First-principles data

GAM run on ScRuNiGa (F-43m), using the ScRuNiAl cell parameters finished: electronic density of states near the Fermi level (within about 0.2 eV) = 0.321 states/eV per atom, ⟨v_F⟩ = 3.631 10⁵ m/s, highest spin magnetic moment among all atomic sites = 0.000 Bohr magnetons
GGA-PBEsol run on CdSiF6 (R-3), biaxial ε_∥ = -1%, (10-10) plane finished: mean atomic volume = 12.5 A^3/atom
PET-OMat-S (machine-learned potential) run on Ag3Ga (Pm-3m), -0.8% biaxial strain in the (111) plane finished: E_strained − E_unstrained = 1.034 meV/atom, mean in-plane normal stress in the tension-positive convention = -1.187 GPa
r2SCAN meta-GGA run on Sr2IrPtN2 (Pmmm) finished: resistivity ρ at 300 K = 4.2 micro-ohm cm
GGA-PBEsol run on Mg5CdSe6 (Cm) finished: mean atomic volume = 26.5 A^3/atom
r2SCAN meta-GGA run on Li2ScTlS2Se2 (P1) finished: lowest zone-center optical phonon frequency (negative if imaginary) = 63.40 cm^-1
AK13 run on Cs4Au2SbAs (Amm2) (remark: doubtful) finished: hole effective mass m_h* harmonically averaged over directions = 1.926 m₀
rev-vdW-DF2 run on LuAuOSe (Cmme) (remark: doubtful: it includes the strain energy of another functional's geometry) finished: E_f = -1.92 eV per atom
HSE03+SOC run on CoPdSn2 (P-3m1) finished: calculated E_gap = 0.00 eV
r2SCAN meta-GGA run on CaBiAsO6 (P312), biaxial ε_∥ = +0.5%, (11-20) plane finished: ε_s = 11.4
SevenNet-0+D3(BJ) (machine-learned potential) run on Ga4CO4 (Cmc21) finished: isotropic shear modulus μ (Hill approximation) = 40.92 GPa, isotropic Young's modulus in the Voigt–Reuss–Hill (VRH) scheme = 109.2 GPa, largest normal-mode wavenumber at the simulation cell's Brillouin-zone center = 740.8 cm^-1, Poisson's ratio (Voigt–Reuss–Hill average) = 0.335, aggregate compressional wave velocity V_P = 5.902 km/s, aggregate shear-wave velocity V_S = 2.943 km/s
r2SCAN meta-GGA run on CdSnSTe (Cm) (remark: doubtful) finished: conduction-band effective mass = 0.48 m₀
r2SCAN meta-GGA run on Y2S2Se (Immm) finished: calculated E_gap = 2.26 eV
GGA-PBEsol run on TaW2CN2 (Amm2) finished: incompressibility = 386 GPa
HSE06+BSE run on Ruddlesden-Popper K3Zn2F7 finished: binding energy of the lowest zero-momentum exciton = 1.497 eV, energy of the lowest optically active exciton = 6.678 eV, n_BSE(589 nm) = 1.510
PET-OMat-S (machine-learned potential) run on stannic selenide (I-42d) (remark: without LO-TO splitting) finished: highest phonon wavenumber at q = 0 (without LO–TO splitting) = 230 cm^-1